## Cs3CoBr5 (I4/mcm), Va_Co× defect, Co-rich
r²SCAN+U+rVV10 results
formation energy: 3.67 eV

## Ca2Ir2Si (C2/c), neutral Ir vacancy, Ir-rich
r2SCAN results
formation energy: 2.49 eV

## delta-Pd2Al3 (P-3m1), neutral Pd vacancy, Pd-rich
r2SCAN results
formation energy: 2.80 eV

## ScAl3N4 (Cm), Va_N× defect, 2a site (0.56, 0, 0.25), N-rich conditions
r2SCAN results
formation energy: 4.50 eV

## L12 TiAl3 (Pm-3m), neutral Al vacancy, Al-rich
r2SCAN results
formation energy: 1.08 eV

## half-Heusler YPtSb, Va_Pt× defect, Pt-rich
r2SCAN results
formation energy: 1.64 eV

## wurtzite InAs, Va_In× defect, In-rich
r²SCAN+rVV10 results
remark: ends as As on In's site beside a vacancy of As
formation energy: 3.32 eV

## MgRuSn4 (I4/mcm), Va_Mg× defect, Mg-rich
r2SCAN results
formation energy: 0.23 eV

## La3HfBi5 (P63/mcm), Va_La× defect, La-rich
r²SCAN+rVV10 results
formation energy: 3.71 eV

## La4Si2O7Se3 (I41/amd), Va_Si× defect, Si-rich
r2SCAN results
formation energy: 8.92 eV

## Sc4PdAg3 (P4/mmm), Va_Pd× defect, Pd-rich
r2SCAN results
formation energy: 2.40 eV

## Te3SeO8 (P-1), neutral Se vacancy, Se-rich
r²SCAN+rVV10 results
formation energy: 3.69 eV